Simulation summary

Compound  Symmetry  Functional  Remark  Result
Ba2InGa  Amm2, no. 38  DFT (r2SCAN)  elastically unstable  density 5.06 g/cm³
Rh2AgZn3  Cmmm  DFT (r2SCAN)  -  field gradient Vzz (Rh) -0.38 ×10²¹ V/m²; field gradient's asymmetry (Rh) 0.10; field gradient Vzz (Ag) 9.55 ×10²¹ V/m²; field gradient's asymmetry (Ag) 0.21